Computed values

Compound	Method	Remark	Result
GaAs/GaPSb (Sb content 50%) interface on a (001) GaP0.5Sb0.5 substrate	HSE06 + spin-orbit coupling	-	ΔE_c (second layer relative to the first layer) 0.481 eV; ΔE_v (first layer relative to the second layer) -0.167 eV; calculated E_g(first layer) 0.991 eV; calculated E_g(second layer) 1.30 eV
MgSe/MgS interface on a (001) Zn0.4375Mg0.5625Se substrate	HSE06 + spin-orbit coupling	-	ΔE_c (second layer relative to the first layer) 0.135 eV; ΔE_v (first layer relative to the second layer) 0.665 eV; calculated E_g(first layer) 3.54 eV; calculated E_g(second layer) 4.34 eV
PbZr0.25Ge0.75O3/CaHfO3 interface on a (001) AgNbO3 substrate	a dielectric-dependent hybrid + spin-orbit coupling	this method failed a lab check: barrier for electrons	ΔE_c (second layer relative to the first layer) 2.49 eV
Al0.75Ga0.25As0.25Sb0.75/In0.125Ga0.875As0.625Sb0.375 interface on a (001) InP substrate	HSE06 + spin-orbit coupling	-	ΔE_c (second layer relative to the first layer) -0.589 eV; ΔE_v (first layer relative to the second layer) -0.0520 eV; calculated E_g(first layer) 1.24 eV; calculated E_g(second layer) 0.596 eV
In0.125Ga0.875As0.0625P0.9375/AlAsP (P content 87.5%) interface on a (001) AlAs0.125P0.875 substrate	HSE06 + spin-orbit coupling	-	ΔE_c (second layer relative to the first layer) -0.579 eV; ΔE_v (first layer relative to the second layer) 0.591 eV; calculated E_g(first layer) 2.16 eV; calculated E_g(second layer) 2.17 eV
Al0.5Ga0.5As0.3125P0.6875/Al0.25Ga0.75As0.375P0.625 interface on a (001) GaAs substrate	HSE06 + spin-orbit coupling	-	ΔE_c (second layer relative to the first layer) 0.118 eV; ΔE_v (first layer relative to the second layer) -0.167 eV; calculated E_g(first layer) 1.83 eV; calculated E_g(second layer) 1.78 eV
GaAs/GaAsSb (Sb content 12.5%) interface on a (001) GaAs substrate	HSE06 + spin-orbit coupling	-	ΔE_c (second layer relative to the first layer) -0.0328 eV; ΔE_v (first layer relative to the second layer) -0.215 eV; calculated E_g(first layer) 1.30 eV; calculated E_g(second layer) 1.06 eV
β-AlIn0.5Ga0.5O3/β-AlGaO3 interface on a (010) β-Ga2O3 substrate	a dielectric-dependent hybrid + spin-orbit coupling	-	ΔE_c (second layer relative to the first layer) 1.04 eV; calculated E_g(first layer) 5.14 eV; calculated E_g(second layer) 6.12 eV
YLuO3/SrZrO3 interface on a (001) BaSn0.5Ti0.5O3 substrate	a dielectric-dependent hybrid + spin-orbit coupling	this method failed a lab check: barrier for electrons	ΔE_c (second layer relative to the first layer) -1.41 eV
In0.75Al0.125Ga0.125As/In0.4375Al0.5Ga0.0625As on In0.375Al0.625As(001)	HSE06 + spin-orbit coupling	-	ΔE_c (second layer relative to the first layer) 0.508 eV; ΔE_v (first layer relative to the second layer) 0.303 eV; calculated E_g(first layer) 0.659 eV; calculated E_g(second layer) 1.47 eV
GaSb/In0.125Al0.875Sb on In0.1875Al0.8125Sb(001)	HSE06 + spin-orbit coupling	-	ΔE_c (second layer relative to the first layer) 0.682 eV; ΔE_v (first layer relative to the second layer) 0.460 eV; calculated E_g(first layer) 0.305 eV; calculated E_g(second layer) 1.45 eV
Al0.25Ga0.75As0.0625P0.625Sb0.3125/In0.3125Al0.6875As0.125P0.875 on GaAs(001)	HSE06 + spin-orbit coupling	-	ΔE_c (second layer relative to the first layer) -0.258 eV; ΔE_v (first layer relative to the second layer) 0.756 eV; calculated E_g(first layer) 1.56 eV; calculated E_g(second layer) 2.06 eV